Computed values

Compound & Space group & Case & Functional & Remark & Result \\
\hline
MgCdTe2 & P-4m2 & Cd_Te & r²SCAN+rVV10 with HSE06 band edges & further charges may be stable & zero-phonon line (ZPL) for electron capture at q = +1 1.22 eV; reorganization energy for electron capture by the q = +1 defect 0.88 eV; mean energy of the phonons coupled to electron capture by a center of charge +1 10 meV; lower-bound Huang-Rhys factor for capture of an electron by the defect with charge +1 84.1; classical electron capture barrier for charge state +1 0.03 eV \\
zinc phosphorus triselenide(0001) slab & R-3 & outermost layer 3 Se, subsurface P & r²SCAN+rVV10 & - & E_cleav 18.3 meV/Å^2; average surface stress (f_xx + f_yy)/2 (positive in tension) 0.0 N/m \\
ZrNb2C3(001) slab & Immm & outermost layer half a layer of ZrC, subsurface NbC & DFT-r2SCAN & - & workfunction 2.66 eV \\
Sr6NbO8 & Fm-3m & - & DFT-r2SCAN & - & distance to the convex hull 65 meV atom⁻¹; cohesive energy 5.62 eV/atom; density 4.81 g/cm³ \\